SevenNet-0 (machine-learned potential) gives ordered Hf0.4Zr0.6N (space group I4/mmm, #139) a volume of 12.1 Å³/atom.
r2SCAN+rVV10 predicts that niobium diphosphide (NbP2) (space group C2/m, #12) ((010) in-plane biaxial strain of -3%) has a volume of 15.4 Å³/atom.
PBEsol gives LaTi2BiO6 (space group I4mm) a volume of 15.4 Å³/atom.
PET-OMat-S (machine-learned potential) predicts that MgSe2Te4Zn5 (space group P3m1, #156) (under uniaxial strain of +1.5% in the [1-100] direction) has a volume of 28.5 Å³/atom.